{"compound": "orthorhombic Ca2Si", "space_group": "Pnma, no. 62", "system": "-2% uniaxial strain along [010]", "experiment": "unstrained Ca2Si (Pnma): band gap 0.9 eV (298 K, from conductivity slope or optical absorption edge, not stated which)", "method": "HSE06@PBE", "calculated band gap [eV]": 0.8}
{"compound": "TiMoS4", "space_group": "P-6m2", "method": "GFN1-xTB (tight binding)", "remark": "doubtful: it relaxed to a cell whose proportions differ from the given one's by over 8%", "elastic constant C33 [GPa]": 81.55, "elastic constant C44 [GPa]": 3.42}
{"compound": "Ni6Pt2GeSi7", "space_group": "Pm, no. 6", "method": "PBEsol", "density of states within about 0.4 eV of the Fermi level [states/eV per atom]": 0.306}
{"compound": "Ruddlesden–Popper FeSr2O3F", "system": "-0.5% biaxial strain in the (001) plane", "method": "HSE06", "largest spin moment on one atom [μB]": 4.171}
{"compound": "ordered Sn0.5Si0.5O2", "space_group": "Cmmm, no. 65", "system": "-1.2% biaxial strain in the (010) plane", "method": "revTPSS", "volume [Å³ per atom]": 10}
{"compound": "InSc2N3", "space_group": "I4/mmm, no. 139", "system": "-2.25% uniaxial strain along [001]", "method": "PBEsol", "lowest optical phonon at the zone centre (negative if imaginary) [cm⁻¹]": 132.0}
{"compound": "B2 GaCo", "space_group": "Pm-3m, no. 221", "system": "-1.2% uniaxial strain along [110]", "method": "PET-OMAD-S (machine-learned potential)", "energy relative to the unstrained cell [meV/atom]": 0.586, "uniaxial stress, positive in tension [GPa]": -1.193}
{"compound": "Al2CuRu", "space_group": "Amm2, no. 38", "system": "-3% biaxial strain in the (001) plane", "method": "PBEsol", "longest distance from Cu to its first shell of neighbours [Å]": 3.168, "strain normal to the (001) plane [%]": 4.096}
{"compound": "Mo2W2TaC5", "space_group": "P3m1, no. 156", "system": "at 4.5 GPa", "method": "PBE", "density of states within about 0.2 eV of the Fermi level [states/eV per atom]": 0.282}
{"compound": "ordered W0.5Mo0.5", "space_group": "Ama2, no. 40", "system": "+3.6% biaxial strain in the (010) plane", "method": "optB88-vdW", "density of states within about 0.2 eV of the Fermi level [states/eV per atom]": 0.557}
{"compound": "Ti2ZrHfSi4", "space_group": "Pm, no. 6", "method": "r2SCAN", "density of states within about 0.2 eV of the Fermi level [states/eV per atom]": 0.265}
{"compound": "NiSnO2Cl2", "system": "sheet, -0.75% uniaxial strain along a shortest lattice vector", "method": "PBE", "remark": "doubtful", "work function [eV]": 4.7}